Computed values

| Formula | Space group | Case | Theory | Remark | Result |
|---|---|---|---|---|---|
| HfTaC2 | P4/nmm | - | HSE | doubtful: it includes the strain energy of another functional's geometry | formation energy -0.91 eV/atom |
| La2PbI2 | C2/m | - | MACE-MPA-0+D3(BJ) (machine-learned potential) | - | volume 38.9 Å³/atom |
| MgSc4PdCu2 | R-3m | - | GGA-PBEsol | - | lowest optical phonon at the zone centre (negative if imaginary) 50.35 cm⁻¹ |
| TaW7 | #200 | Zr_{Ta} defect, 1 in 8 | optB88-vdW | doubtful: it includes the strain energy of another functional's geometry | substitution energy 1.02 eV |
| Hf3Si2 | #127 | In_{Si} defect, 1 in 12 | SevenNet-0 (machine-learned potential) | - | substitution energy 2.19 eV |
| TiV5Pt2 | P-4m2 | - | GGA-PBEsol | - | bulk modulus 228 GPa |
| Li2SrAg2P2 | #166 | (10-11)-oriented surface, 7.4 Å film | r²SCAN | - | electron affinity 2.96 eV |
| Ra2ScPtO6 | #225 | Ni_{Pt} defect, 1 in 4 | HSE | doubtful: the cells may be in different spin or electronic states, so their differences needn't come from the stated change | density of states within about 0.4 eV of the Fermi level 0.177 states/eV per atom |
| Au3Ag7 | C2/m | - | MACE-MPA-0 (machine-learned potential) | - | volume 18.0 Å³/atom |
| Mg2PdAu8 | #12 | (001)-oriented surface, 12.4 Å film | r2SCAN+rVV10 | - | work function 4.82 eV |
| CaPt2AlGe | #129 | - | r²SCAN | - | density of states within about 0.4 eV of the Fermi level 0.513 states/eV per atom |
| SnPtS4 | #12 | - | DFT-LDA | - | onset of strong absorption (10 per μm) 1.546 eV; reflectance at 589 nm 40.61 %; refractive index at 589 nm 4.018; extinction coefficient at 589 nm 1.372; refractive index at 193 nm 1.925; extinction coefficient at 193 nm 1.982 |
| Ag3InTiSe4 | #215 | - | SCAN | - | formation energy -0.50 eV/atom |
| Lu4Zr3O12 | #2 | Hf_{Zr} defect (site 2 of 2), 1 in 6 | N12 | - | theoretical widest gap near the Fermi level 4.270 eV; theoretical gap between filled and empty levels 4.270 eV |
| zircon (ZrSiO4) | - | Sb_{Si} defect, 1 in 6 | HSE | doubtful: the cell isn't fully relaxed | substitution energy 8.68 eV |
| Sc5As3 | P63/mcm | neutral As vacancy, 32-atom cell, As-rich | r2SCAN+SOC | - | formation energy 4.59 eV |
| TaS5 | #11 | - | DFT-LDA | doubtful: it includes the strain energy of another functional's geometry | formation energy -0.64 eV/atom |
| AgCd2GaSe4 | #121 | (100)-oriented surface, 12.0 Å film | DFT-LDA | - | electron affinity 5.20 eV |
| Rb4K8SbAsBi2 | #44 | - | HSE | - | density 2.887 g/cm³; mean distance to the nearest neighbour 3.528 Å; lattice constant a 6.273 Å; lattice constant b 21.43 Å; lattice constant c 10.86 Å; mean distance from Sb to its 11 nearest neighbours 3.850 Å |
| HfRuPtSi2 | #119 | (100)-oriented surface, 3.9 Å film | GGA-PBEsol | - | surface energy 2.04 J/m2 |
| Na16SbSe15 | #156 | - | HSE | - | theoretical widest gap near the Fermi level 0.325 eV; theoretical gap between filled and empty levels 0.000 eV; largest spin moment on one atom 0.440 μB |
| Zr2WMoS8 | #25 | neutral F_{i} defect, 24-atom cell | rVV10 | doubtful: the cell, or its vacuum, may be too small for this result | density of states within about 0.4 eV of the Fermi level 0.579 states/eV per atom |
| Ag2CdSiS2Se2 | #42 | - | HSE | - | volume 24.2 Å³/atom |
| MgTe | #160 | Bi_{Te} defect (site 1 of 3), 1 in 21 | r2SCAN+D3(BJ) | doubtful: it includes the strain energy of another functional's geometry | substitution energy 2.91 eV |